Simulation summary

the reaction Ru(cyclo[C(CH2CH2)CHCHCHCH])* → Ru* + cyclo[C(CH2CH2)CHCHCHCH]* on Al/Ru-terminated RuAl(110) by r2SCAN+rVV10//rev-vdW-DF2 (remark: the same calculation in rev-vdW-DF2 missed its lab check; the saddle has no imaginary mode on a rigid slab; a much lower path may exist; DFT didn't follow the whole path; the slab's lower magnetic state isn't used) => intrinsic activation energy of the surface step, from the adsorbed reactant 1.71 eV
HZO (space group Pc), La–F complex ($\mathrm{La_{Hf}}$–$\mathrm{F_{O}}$), polar orthorhombic phase, Hf and Zr in alternate (001) planes, charge -2, on the O site with 2 Zr at 2.04 to 2.16 Å and 1 Hf at 2.13 Å, atom: Zr with 6 O at 2.10 to 2.54 Å and 1 F at 2.17 Å, 2.2 Å from the defect by r²SCAN => net Bader charge on Zr in the ground state 2.19 e, Bader charge difference Δq of Zr (defective minus pristine crystal) -0.48 e
monoclinic ZrO2 (space group P21/c), Se on O's site, on the O site with 3 Zr neighbours at a mean 2.09 Å, net spin 0 μB at charge +2 and 1 μB at charge +1, in a metastable form at charge +2 by HISS (remark: it has rearranged away from the named sites; one charge is never the lowest (negative U); the host also self-traps holes; such values missed their lab check) => spectral width of the emission at T = 0 K (h⁺ capture, initial q = +1) 0.56 eV
(110) facet of MgF$_2$, ligand transfer F* + Ga(CH3)3 → CH3* + GaF(CH3)2, which hands CH3 to a top Mg atom (originally bonded to 5 F), in-plane supercell area: 1.58 nm2 by rev-vdW-DF2//r2SCAN+rVV10 (remark: r2SCAN+rVV10 missed its lab check on barriers; a higher saddle may lie on the way; a lower path may exist; no saddle was found; the ligand ends on another atom) => overall barrier including desorption (largest rise from any state to a later one) 2.36 eV
second transition state in the aqueous cleavage of the Sc-N bond of ScF2(H2O)-NHSc(OH)2(H2O) (a cluster model of ScN) by H2O2 (keeping its O-O bond), 3 further explicit waters, etchant at 1 mol/L, a path on which the metal first binds the new group; at this point: Sc-N breaks and H transfer by B3LYP-D4/C-PCM => length of the Sc–N bond to the leaving group 2.836 angstrom, imaginary frequency (absolute value) 250 cm⁻¹
β-Ga2O3 (space group C2/m), Au on Ga's site, on the Ga site with 6 O neighbours at a mean 2.00 Å, net spin 1 μB at charge +1 and 0 μB at charge 0 by r2SCAN + one-dimensional multiphonon theory with HSE06 coupling (remark: other routes probably dominate; depends on where the coupling is taken; such values missed their lab check badly, and real capture can be far faster) => direct multiphonon electron capture cross-section at room temperature, charge state +1 1.7e-15 cm²
amorphous InGaZnO4, reaction Ga-O + NH3 → Ga-NH2 + H-O of one molecule with one Ga-O bond, at one 1.84 Å bond picked as typical, with the attacked Ga bonded to 4 O, and the leaving O to 2 Ga and 1 Zn at angles of 115° and 122° to the bond by PBE0-D3(BJ) on r2SCAN+rVV10 geometries (remark: barely checked against measurements; a learned potential made the glass; other bonds change too; probably about 0.2 eV too low, to judge by coupled cluster on molecules; the search is unsure in glasses with a metal; includes the molecule's move from another atom, where it may react more easily; the attacked bond doesn't fully break) => transition-state energy above the molecule's lowest state beside the bond 1.00 eV
Ru/Si-terminated CsCl-type RuSi(110) precovered with 14.4 Si per nm², with PF$_3$ adsorbed, periodic surface cell of 0.97 square nanometres by rev-vdW-DF2 (remark: this method missed its lab check on clean surfaces; an adsorbed state may be short-lived; it binds differently on the clean surface) => change in adsorbate binding energy from the clean surface (positive = weakened, negative = strengthened) 1.32 eV
bixbyite In2O3 (space group Ia-3), Ge on In's site next to N on O's site, in its lowest form at each charge by HSE06 (remark: an unsure charge correction; not checked against measurements) => relaxation volume ΔV$_{rel}$ of the +3 charge state, Fermi energy at the valence band edge 4.4 Å3, relaxation volume (charge state +3, electron reservoir at the CBM) 22.2 Å3
the gas-phase dissociation La(NH2)(NEtMe)2⁺ → La(NEtMe)2⁺ (rearranged) + NH2 by ωB97M-V//ωB97X-D3(BJ) (remark: not checked against measurements) => reaction energy for dissociation at 0 K 1.99 eV
bare Cu$_2$O(111) surface, etch step COF2(g) → COF (on 1 Cu and 1 O) + F (on 2 Cu), with the surface's Cu-Cu formed, and Cu-Cu, Cu-Cu, Cu-O and Cu-O parted (COF2 breaking its C-F bond), in-plane supercell area: 1.24 nm2 by r2SCAN+rVV10 (remark: not checked against measurements; the path starts from an adduct; the reference surface relaxed to a lower form; the saddle covers only a later part of the step; the saddle covers only part of the step; the surface is metastable, as it has a lower form) => transition-state energy relative to the final state, E$_{TS}$ − E$_{FS}$ 1.34 eV
AlOs (space group Pm$\bar{3}$m), unsupported 2.33-nm-thick nanosheet with (110) faces, made, conduction along [001] at 300 K, 11 atomic planes thick by PBEsol + non-self-consistent spin-orbit coupling on rescaled r2SCAN geometries (remark: not checked against measurements) => ballistic electrical conductance per unit transverse length 32.3 G₀/nm, area-specific ballistic conductance G$_{bal}$/A 1.08 ×10¹⁵ S/m², ballistic conductance per unit area normalised by its bulk value 0.888, relative conductivity σ/σ$_{bulk}$ (constant-τ approximation, same τ for both) 0.688
heavily antimony-doped GaN (P63mc, 2.78% of the nitrogen replaced, 1.2×10²¹ dopant atoms/cm³), regularly spaced neutral dopants, constrained to the pristine r2SCAN cell, no SO coupling by TASK on r2SCAN geometries (remark: not checked against measurements; other states lie between the host-like edges) => theoretical E$_g$ between filled and empty bands (doped supercell, sampled k-points) 1.807 eV
diamond cubic Si (space group Fd-3m), Au on Si's site next to C on Si's site, in its lowest form at each charge by DD-r2SCAN (remark: the spin is unsure) => trap level E$_t$ − E$_v$ (0/−) 0.57 eV, linear pressure coefficient of ε(0/-1) − E$_{VBM}$ 2 meV/GPa, ∂(E$_{CBM}$ − ε(0/-1))/∂P -19 meV/GPa
monoclinic As2Se3 (space group P21/c), Sc on As's site, on the 4e site with 3 Se neighbours at a mean 2.42 Å by r2SCAN+rVV10 => QTAIM charge of the Sc atom with the defect in the +2 charge state 1.77 e, QTAIM charge of the Sc atom with the defect in the 0 charge state 1.76 e, QTAIM charge of the Sc atom with the defect in the -1 charge state 1.77 e
the reaction Al(N(CH3)2)Cl* → Al(N(CH3)2)* + Cl* on Al/Cu-terminated θ-CuAl2(101) by rev-vdW-DF2 (remark: this method missed its lab check) => intrinsic activation energy of the surface step, from the adsorbed reactant 0.77 eV
reaction Al(CH3)3* → Al(CH3)2* + CH3* on Al-terminated γ-TiAl(110) precovered with 8.8 Cl per nm², periodic surface cell of 1.37 square nanometres by r2SCAN+rVV10//rev-vdW-DF2 (remark: the same calculation in rev-vdW-DF2 missed its lab check on clean surfaces' barriers; the surface itself rearranges; the layer rearranges into a lower form than its reference; an adsorbed state may be short-lived; the layer has a lower arrangement that the search missed; counts from the reactant's rearranged layer; the search may have missed a lower arrangement of the layer; may include a further rebuilding of the surface; the layer is metastable; the slab's lower magnetic state isn't used) => intrinsic activation energy of the surface step, from the adsorbed reactant 0.59 eV
the reaction NH3* → NH2* + H* on Ru(0001) precovered with 5.9 C2H5 per nm², 1.02 nm² cell by harmonic transition-state theory on RPBE//rev-vdW-DF2 => log10 of the reverse rate coefficient in s⁻¹ per surface site at 300 °C, for unit coverages of the reacting species 3.4, common logarithm of the reaction probability per surface collision from the gas phase at 300 °C, layer blocking not included -15.1
surface reaction CH$_2$CHCH$_2$* ⟶ CH$_2$CHCH* + H* over Si-terminated MnP-type RhSi (011) (b < a < c) bearing 10.1 Si per nm² of precoverage, periodic surface cell of 1.58 square nanometres by r2SCAN+rVV10//rev-vdW-DF2 (remark: the same calculation in rev-vdW-DF2 missed its lab check on clean surfaces' barriers; the surface itself rearranges; an adsorbed state may be short-lived; the search may have missed a lower arrangement of the layer) => intrinsic activation energy of the surface step, from the adsorbed reactant 1.83 eV
α-aluminum oxide (space group R$\bar{3}$c), F–C complex ($\mathrm{F_{O}}$–$\mathrm{C_{Al}}$), charge +1, spin 1/2, about C1 symmetry, nucleus: C with 3 O at 1.39 to 1.40 Å, part of the defect and with the most spin by r2SCAN on HSE06 geometries => site spin magnetisation (Voronoi-cell integration) 0.686 electrons
gaseous GaCl(NH2), name: amidochlorogallium by binary-encounter-Bethe (BEB) theory on G0W0 levels//ωB97X-D3(BJ) (remark: not checked against measurements) => total EI cross section (70 eV) 9.35 Å², total EI cross section (100 eV) 9.08 Å², total EI cross section (200 eV) 7.36 Å², total EI cross section (500 eV) 4.55 Å², total EI cross section (1000 eV) 2.86 Å²
crystalline InGaZnO$_4$ (R3m) at a substitutional Pb doping level of 1.4×10²¹/cm³ (Zn-site fraction 11.1%), ordered uncharged dopants in a crystal with separate gallium and zinc layers, r2SCAN-optimized lattice of the undoped material, spin-orbit effects ignored by r²SCAN (remark: not checked against measurements) => theoretical in-gap impurity band centroid above the valence band edge 1.26 eV, theoretical in-gap impurity band minimum (energy above the VBM) 0.88 eV, theoretical in-gap impurity band maximum above the valence band edge 1.35 eV, occupancy of the in-gap impurity band 100 %, Pb character of the in-gap impurity band 27 %, fraction of the in-gap impurity band localized on the nearest neighbors of Pb 52 %
reaction Ti(CH3CH(CH3)O)4* + H* → Ti(CH3CH(CH3)O)3* + CH3CH(CH3)OH* on Si/Ti-terminated Ti5Si3(0001) by RPBE//rev-vdW-DF2 (remark: this method puts whole depositions too far uphill; the program warned about an electronic state) => ΔE$_r$ (each adsorbed species calculated separately) 1.10 eV
amorphous oxide of In and Zn in the atomic ratio 1:1, Zn atom (bonded to 4 O; 3.99 Å from the defect) at interstitial H (charge -1; as a hydroxyl; nearest metals Zn at 2.4 Å, Zn at 2.5 Å, Zn at 2.6 Å, Zn at 2.8 Å and In at 3.3 Å) by LAK on r2SCAN geometries (remark: such values missed their lab check; a learned potential made the glass; it may ionize in a larger cell; metals trap two of the electrons, and in HSE06 such forms are almost never as stable as charge +1) => ⁶⁷Zn quadrupole coupling constant (C_Q) 36.9 MHz
amorphous oxide of Ga and Zn in the atomic ratio 2:1, O atom (bonded to 3 Ga at 1.87 to 1.92 Å) (the higher in coupling of 2 such), quenched sample no. 7, free of defects by r2SCAN with semicore states (remark: such values missed their lab check; a learned potential made the glass) => ¹⁷O C_Q 5.95 MHz
freestanding (100)-oriented HfO$_2$ thin film 6 cation layers thick, cut from the ferroelectric orthorhombic Pca2_1 phase, polar axis c, 1×2 cell, bare, doped with 1 N for O and 1 F for O per 51 Å² cell, dopants in the middle layers by r2SCAN+rVV10 (remark: not checked against measurements; the doped film is only metastable) => solution energy of N taking up HF and NH$_3$ and giving off H$_2$O 2.058 eV per N, size of the change in the vacuum-level discontinuity caused by doping 0.11 eV
α-cristobalite SiO$_2$(101) slab bearing 4.9 single silanols (≡Si-OH) per square nanometer of surface, gain peak (mostly the O-H stretch of hydrogen-bonded OH bonded to Si) in the infrared difference spectrum (after less before, reacting groups only, field normal to the surface, 20 cm-1 line width) of the step O-SiMe3* + AlMe2(OiPr) → O-AlMe(OiPr)* + SiMe4 (earlier: SiMe3(NMe2) binds at O-H and loses NMe2 as HNMe2), slab model with a cell area of 1.6 nm² by r2SCAN+rVV10 (remark: such values missed their lab check in r2SCAN+rVV10; the product may have lower forms) => harmonic frequency 2879 cm⁻¹
m-ZrO$_2$(010) with TiN(001) top and bottom electrodes and 5.5 additional O atoms per nm², Ti atom (bonded to 5 N at 1.96 to 2.19 Å and 1 Cl at 2.49 Å; bonded to the added Cl; 2.4 Å into the electrode from the electrode's outer plane) at Cl on N's site (in the electrode's outer plane) in a stack by r2SCAN ΔSCF (remark: atoms' shifts narrowly missed their lab check; one small model of the interface) => change in the same atom's Ti 2p binding energy on introducing the defect -0.26 eV
Cl-adsorbed Ta(110) (θ = 4.3 Cl/nm², initially adsorbate-free surface), reaction HCl(g) → Cl(surface) + 1/2 H2(g), in-plane supercell area: 0.92 nm2 by RPBE//r2SCAN+rVV10 (remark: r2SCAN+rVV10 missed its lab check) => avg. reaction energy, zero to current coverage -1.97 eV
hydrogenated amorphous silicon carbonitride (SiCN:H) with 21% H (modelled as Si46N32C26H28), reaction Si-H + H2 → Si-H + H2 of one molecule with one Si-H bond, at one 1.46 Å bond picked as typical, with the attacked Si bonded to 1 H and 3 N, and the leaving H to 1 Si by r2SCAN on r2SCAN+rVV10 geometries (remark: not checked against measurements; the glass is a bond-switching model; this glass's gap and easiest reactions may be those of defects) => energy of the unreacted molecule adjacent to the bond vs. the isolated molecule and guest-free glass 0.21 eV
Si–H bond-breaking reaction of Si(OSiH$_3$)(SiH$_3$)$_2$–H, a cluster model for native SiO_x on Si, with NH$_2$O⁻(aq), 3 additional explicit H₂O, etchant at 1 mol L⁻¹, associative reaction path by PBE0-D3(BJ)/SMD//B3LYP-D4 (remark: this method missed its lab check; the change with temperature is unreliable) => decadic logarithm of the Eyring–Polanyi rate per bond in s⁻¹ at 80 °C with etchant at 1 mol dm⁻³ 3.5
MgO (space group Fm-3m), Zn on Mg's site, charge +1, spin 1/2, about D2h symmetry, nucleus: Zn with 6 O at 2.02 to 2.13 Å, part of the defect, 2.02 Å from the atom with the most spin by DD-PBE0 on HSE06 geometries (remark: the isotropic part lacks core polarization) => a$_{iso}$(⁶⁷Zn) -94.4 MHz, ⁶⁷Zn anisotropic hyperfine constant b (A∥ = a + 2b) 14.8 MHz